Compound, Symmetry, Case, Theory, Remark, Result
the reaction CH2CCHNH* → CH2CCHN* + H* on Al/Cu-terminated θ-CuAl2(101), -, -, harmonic transition-state theory on RPBE//rev-vdW-DF2, -, log₁₀ of the forward rate constant k_f (s⁻¹) at 200 °C -6.1; log₁₀ of the forward rate constant k_f (s⁻¹) at 300 °C -2.7; log₁₀ of the forward rate constant k_f (s⁻¹) at 400 °C -0.3
antiferrodistortive strontium titanium oxide, -, "Mn dopant on a Ti site (Mn_Ti), charge -1, spin 2, about C1 symmetry, nucleus: Mn with 6 O at 1.92 to 2.10 Å, part of the defect and with the most spin", r²SCAN on HSE06 geometries, some of the distortion may be the host's own, ∫(ρ↑ − ρ↓) dV over the atom's Voronoi cell 3.610 electrons
reconstructed clean β-Si₃N₄(0001), -, "one impact of a neutral 25 eV N atom, incident along the normal, aimed at a point 0.1 Å from the highest Si atom, on a line that passes 0.10 Å from Si 0.6 Å below the top and 1.66 Å from N at the top, slab at 0 K, at the moment of the greatest force on the projectile", r²SCAN molecular dynamics, "one trajectory, not a mean", net force on the projectile 91.7 eV/Å; distance r from the incident particle to the nearest Si atom 1.12 Å; projectile depth coordinate measured from the host's highest atom (positive into the solid) -0.45 Å; projectile kinetic energy 3.87 eV
rutile TiO2 with 4 interstitial H and 1 Ti vacancy in 16 formula units, -, "minimum-energy configuration among those examined, no residual stress, sp. gr. P1, rutile parent-cell axes (a ≤ b)", r²SCAN+rVV10, not checked against measurements; the rutile cell can't hold a distortion that may lower it, a-axis length 4.602 Å; cell length b 4.617 Å; unit-cell dimension c 2.949 Å; volume per formula unit 31.33 Å³; maximum lattice angle deviation from 90° 0.4 degrees
hexagonal lanthanum(III) oxide, -, "Co dopant on a La site (Co_La), μ_tot(q = +1) = 5 μB, μ_tot(q = 0) = 4 μB", HISS + one-dimensional multiphonon theory with HSE06 coupling, "the host also self-traps holes; such values missed their lab check badly, and real capture can be far faster", "hole capture cross-section σ_p at room temperature via direct multiphonon emission, defect charge q = 0 before capture 4.4e-15 cm²"
aqueous-phase oxidation of the Ge-Ge bond of Ge(GeH₃)₃-GeH₃ (Ge cluster model) by H₂O₂ + F⁻, -, one-step oxidation by 1 molar preassociated etchant with 3 added explicit waters, r²SCAN-D4/SMD//B3LYP-D4, this method missed its lab check, "relative Gibbs energy of the pre-reactive complex (25 °C, separated reactants as zero) 23.4 kJ mol⁻¹; TS free energy vs. isolated reactants (2 new Ge-O bonds, Ge-Ge and O-O cleaved, H transfer) at 25 °C 121.8 kJ mol⁻¹; G_rel of the product complex (25 °C, reference: infinitely separated reactants) -301.7 kJ mol⁻¹"
"fluorine-on-oxygen substitutional defect in InGaZnO₄ (amorphous, low density, 5.53 g/cm³)", -, "O site originally coordinated by Ga (1.90 Å), two Zn (2.02 and 2.12 Å) and In (2.11 Å)", HISS, "a learned potential made the glass; not checked against measurements; one site in one model; one of its charges may have a lower form; the ion has left its site, so it's more like an interstitial near a neutral vacancy; it settled at another place or with other bonds; includes a lasting rearrangement of the glass", (+1/-1) CTL below the CBM -0.28 eV
N_O point defect close to the interface of amorphous SiO₂ on amorphous InGaZnO₄, -, "site in the amorphous InGaZnO₄ film, 0.8 Å off interface 1, bonds to 1 gallium, 1 indium and 1 silicon", HSE06, one site in one model; a metastable level; the glass itself may hold the carrier; this method missed its lab check, optical (vertical) transition level ε_opt(0→-1) with respect to the valence band maximum of amorphous InGaZnO₄ 3.47 eV; lattice relaxation energy following the vertical 0 → -1 transition 1.29 eV; optical (vertical) transition level ε_opt(-1→0) with respect to the valence band maximum of amorphous InGaZnO₄ 0.90 eV; lattice relaxation energy following the vertical -1 → 0 transition 1.28 eV; mass-weighted displacement ΔQ between charge states 0 and -1 4.1 amu^½ Å
reaction MoCp(CO)2(NO)* → Mo(CO)2(NO)* + (Cp)* on Mo(321) precovered with 10.8 H per nm², -, supercell area of 1.67 nm², r²SCAN+rVV10//rev-vdW-DF2, "the same calculation in rev-vdW-DF2 missed its lab check on clean surfaces' barriers; the barrier may be far too high, as the path may not begin at the reactant's lowest pose; only an estimate, as no saddle converged", apparent activation energy relative to the gas-phase reactant -2.50 eV
ZrSiO₄ (amorphous), -, "reaction Si-O + NH3 → Si-NH2 + H-O of one molecule with one Si-O bond, at a representative 1.64 Å Si–O bond, with the attacked Si coordinated by 4 O, and the leaving O by 1 Si and 2 Zr at 113° and 132° to that bond", PBE0-D3(BJ) on r²SCAN+rVV10 geometries, not checked against measurements; a learned potential made the glass; other bonds change too; the search is unsure in glasses with a metal, pre-reactive complex energy relative to the separated reactants (free molecule and empty glass) -1.23 eV
reaction HI* → H* + I* on Ru(0001) precovered with 1.9 (EtCp) per nm², -, supercell area of 1.59 nm², harmonic transition-state theory on rev-vdW-DF2, this method missed its lab check on clean surfaces' barriers, "log₁₀ of the forward rate constant k_f (s⁻¹) at 200 °C 11.5; log₁₀ of the forward rate constant k_f (s⁻¹) at 300 °C 11.7; log₁₀ of the forward rate constant k_f (s⁻¹) at 400 °C 11.9; log10 of the reverse rate constant in s⁻¹ at 300 °C, per site at unit coverages -8.1"
baddeleyite-type hafnium dioxide, -, "S-C pair (S_O–C_O), charge -1, spin 1/2, on the O site with 4 Hf at a mean 2.20 Å and the O site with 3 Hf at a mean 2.08 Å, about C1 symmetry, nucleus: C with 4 Hf at 2.17 to 2.26 Å and 1 S at 2.39 Å, part of the defect and with the most spin", DD-PBE0 on HSE06 geometries, this charge is never the stable one, ¹³C isotropic hyperfine parameter a_iso 46.3 MHz; ¹³C anisotropic hyperfine parameter b (A∥ = a + 2b) 45.1 MHz; ∫(ρ↑ − ρ↓) dV over the atom's Voronoi cell 0.497 electrons
non-crystalline Ga-Zn oxide of metal composition Ga:Zn = 1:2, -, "O atom (bonded to 2 Ga and 1 Zn; 3.84 Å from the defect) at interstitial H (charge -1; as H on metal; nearest metals Zn at 1.6 Å, Zn at 2.0 Å, Zn at 2.4 Å, Ga at 2.5 Å and Ga at 2.9 Å)", LAK on r²SCAN geometries, such values missed their lab check; a learned potential made the glass; usually not the lowest form at this charge; includes a lasting rearrangement of the glass, ¹⁷O C_Q 5.63 MHz
diffusion of the interstitial H along the coincidence interface of Si-terminated CoSi2(111) with N-terminated WC-type TaN(0001), -, "near-coincidence 7:12 cell, rotated through 10.9°, TaN layer under -2.2% and -2.2% in-plane strain", RPBE, the same calculation in r2SCAN missed its lab check; an idealized interface; a lower structure may exist; the clean interface may be only metastable, segregation energy referenced to the identical defect in bulk CoSi₂ (negative values favor segregation) -0.98 eV
"HF-treated α-cristobalite SiO₂(101), 4.9 single silanols and 2.5 added HF per nm²", -, "one impact of a neutral 25 eV Ar atom, incidence along the surface normal, impact parameter 1.30 Å with respect to O at 1.1 Å depth and 0.26 Å with respect to Si at 2.1 Å depth, surface temperature 0 K, depth counted downward from the top host atom", r²SCAN molecular dynamics, "one trajectory, not a mean", increase in potential energy at t = 200.7 fs 8.08 eV; increase in potential energy at t = 241.2 fs 5.81 eV
ordered Hf₀.₅Zr₀.₅O₂, "Pc, #7", "W-C pair (W_Hf–C_O), polar orthorhombic phase, Hf and Zr in alternate (001) planes, charge +1, spin 1/2, on the O site with 2 Hf and 1 Zr at a mean 2.11 Å, about C1 symmetry, nucleus: Hf with 6 O at 2.03 to 2.23 Å and 1 C at 2.36 Å, 2.36 Å from the atom with the most spin", DD-PBE0 on HSE06 geometries, this charge is never the stable one, ∫(ρ↑ − ρ↓) dV over the atom's Voronoi cell -0.004 electrons
cubic indium sesquioxide, -, "Sn-N pair (Sn_In–N_O), charge +1, spin 1/2, on the In site with 6 O at a mean 2.18 Å, about C1 symmetry, nucleus: In with 5 O at 2.13 to 2.33 Å and 1 N at 2.22 Å, 2.22 Å from the atom with the most spin", DD-PBE0 on HSE06 geometries, -, ∫(ρ↑ − ρ↓) dV over the atom's Voronoi cell -0.005 electrons
cubic indium(III) phosphide, "F4̄3m, #216", "vacancy-N pair (v_In–N_P), charge -2, spin 1/2, about Cs symmetry, nucleus: In with 4 P at 2.55 to 2.58 Å, 2.56 Å from the atom with the most spin, mean of 2 alike", HSE06, the isotropic part lacks core polarization, smallest-magnitude principal value of the ¹¹⁵In hyperfine tensor -86.6 MHz; intermediate-magnitude principal value of the ¹¹⁵In hyperfine tensor -90.2 MHz; ¹¹⁵In hyperfine A-tensor eigenvalue with the largest absolute value -95.7 MHz
monoclinic ZrO2, P21/c, "Cr on Zr's site, charge -1, spin 3/2, about C1 symmetry, nucleus: Cr with 6 O at 1.93 to 2.23 Å, part of the defect and with the most spin", HSE06, -, ∫(ρ↑ − ρ↓) dV over the atom's Voronoi cell 2.891 electrons; s-orbital spin population in the atom's PAW sphere 0.023 electrons; p contribution to the site's PAW-sphere spin magnetisation 0.024 electrons; integrated d spin density inside the atomic PAW sphere 2.842 electrons
cobalt monosilicide, "P2₁3, #198", "B20 structure, relaxed tension in the [100] direction", PBEsol, -, tensile Cauchy stress σ at a strain of 15% 22.1 GPa; tensile Cauchy stress σ at a strain of 17.5% 23.4 GPa; tensile Cauchy stress σ at a strain of 20% 24.5 GPa; tensile Cauchy stress σ at a strain of 22.5% 25.2 GPa; tensile Cauchy stress σ at a strain of 25% 25.4 GPa; tensile Cauchy stress σ at a strain of 27.5% 25.0 GPa
"surface reaction COOH* → CO₂* + H* over η2-CuAl(001) (Al/Cu termination, b < c < a setting)", -, -, harmonic transition-state theory on rev-vdW-DF2, this method missed its lab check on barriers, "log₁₀ of the forward rate constant k_f (s⁻¹) at 200 °C 4.0; log₁₀ of the forward rate constant k_f (s⁻¹) at 300 °C 5.5; log₁₀ of the forward rate constant k_f (s⁻¹) at 400 °C 6.5; log10 of the reverse rate constant in s⁻¹ at 300 °C, per site at unit coverages 0.1"
transition state of the gas-phase oxidative addition Pt(CH3)2(cod) + Cl2 → Pt(CH3)2(cod)Cl2, -, "singlet path; cod: 1,5-cyclooctadiene", ωB97X-D3(BJ), -, length of the Cl-Cl bond being cleaved 3.27 Å; Mayer bond index of the cleaving Cl–Cl bond 0.04; Pt-Cl distance of the shorter forming bond 2.24 Å; Pt-Cl Mayer bond order of the shorter forming bond 1.03; length of the longer forming Pt–Cl bond 4.42 Å; Mayer bond order of the longer nascent Pt–Cl bond 0.08
wurtzite aluminum nitride, -, "vacancy-Ga pair (v_N–Ga_Al), charge state 0, total spin 1/2, approximate point group C1", HSE06, -, total spin population on the Al atoms 0.42 electrons; total spin population on the Ga atoms 0.27 electrons; total spin population on the N atoms 0.31 electrons
non-crystalline Ga-Zn oxide of metal composition Ga:Zn = 1:1, -, "O atom (bonded to 2 Ga and 1 Zn; 3.62 Å from the defect) at an O vacancy (charge +2; the missing O was bonded to 2 Ga and 2 Zn; nearest metals Ga at 1.8 Å, Ga at 2.0 Å, Zn at 2.1 Å, Zn at 2.6 Å and Zn at 3.4 Å)", LAK on r²SCAN geometries, such values missed their lab check; a learned potential made the glass, ¹⁷O C_Q 5.16 MHz